Calculated properties

HfTa2C3 [Cmcm]
functional: PET-OMat-S (machine-learned potential)
ΔH<sub>f</sub>: -0.79 eV per atom

PbSnSe<sub>3</sub> (lead tin selenide) [#160], 2D slab, 1L nanosheet
functional: vdW-DF-cx
remark: doubtful: it includes the strain energy of another functional's geometry
ΔH<sub>f</sub>: -0.35 eV per atom

Pb<sub>2</sub>Si<sub>4</sub>C<sub>3</sub>Ge<sub>3</sub> [#8]
functional: DFT (PBEsol)
ΔH<sub>f</sub>: 0.44 eV per atom

PtNiGe (platinum nickel germanide) [#59]
functional: vdW-DF-C09
remark: doubtful: it includes the strain energy of another functional's geometry
ΔH<sub>f</sub>: -0.23 eV per atom

Bi<sub>2</sub>PCl<sub>2</sub>I [#31], 2D slab, 1L nanosheet
functional: PBE+D3(BJ)
ΔH<sub>f</sub>: -0.55 eV per atom

InGa2Al2As5 [Cm]
functional: AM05
remark: doubtful: it includes the strain energy of another functional's geometry
ΔH<sub>f</sub>: -0.32 eV per atom

In<sub>3</sub>Al<sub>2</sub>GaN<sub>6</sub> (indium aluminum gallium nitride) [#157]
functional: rSCAN
remark: doubtful: it includes the strain energy of another functional's geometry
ΔH<sub>f</sub>: -0.63 eV per atom

orthorhombic tin selenide [#62], 2D slab, 1L nanosheet
functional: DFT-LDA
remark: doubtful: it includes the strain energy of another functional's geometry
ΔH<sub>f</sub>: -0.28 eV per atom

Sc<sub>2</sub>Ge<sub>2</sub>S<sub>5</sub> [#164]
functional: r2SCAN meta-GGA
remark: doubtful: it includes the strain energy of another functional's geometry
ΔH<sub>f</sub>: -1.26 eV per atom

Sr<sub>2</sub>HfSnO<sub>6</sub> (strontium hafnium tin oxide) [#87]
functional: r2SCAN meta-GGA
ΔH<sub>f</sub>: -3.08 eV per atom

Zn<sub>6</sub>Te<sub>3</sub>S<sub>2</sub>Se [#115]
functional: PET-OMAD-S (machine-learned potential)
ΔH<sub>f</sub>: -0.54 eV per atom

TiNbAlC (titanium niobium aluminum carbide) [#164]
functional: DFT (PBE)
remark: doubtful: it includes the strain energy of another functional's geometry
ΔH<sub>f</sub>: -0.67 eV per atom

TaVN<sub>2</sub> (tantalum vanadium nitride) [#174]
functional: MACE-MPA-0 (machine-learned potential)
ΔH<sub>f</sub>: -0.96 eV per atom

La3LuN4 [Pm-3m]
functional: optB88-vdW
remark: doubtful: it includes the strain energy of another functional's geometry
ΔH<sub>f</sub>: -1.57 eV per atom

W<sub>3</sub>Mo<sub>2</sub>N<sub>5</sub> (tungsten molybdenum nitride) [#8]
functional: PET-OMAD-S (machine-learned potential)
ΔH<sub>f</sub>: -0.40 eV per atom

TiV<sub>4</sub>Si<sub>3</sub> (titanium vanadium silicide) [#140]
functional: PET-OMAD-S (machine-learned potential)
ΔH<sub>f</sub>: -0.63 eV per atom